First-principles data

## Ag2GaAlSe2S2 in C2
strained cells' levels (r²SCAN, without spin-orbit coupling) results
electrons' deformation potential: 5.3 eV

## Zn2SnGeAs4 in I-4
strained cells' levels (r²SCAN, without spin-orbit coupling) results
electrons' deformation potential: 7.2 eV

## PbSiO3 in R-3
strained cells' levels (r²SCAN, without spin-orbit coupling) results
electrons' deformation potential: 3.7 eV

## Cd2SnO4 (dicadmium stannate) in Pbam
strained cells' levels (r²SCAN, without spin-orbit coupling) results
electrons' deformation potential: 5.1 eV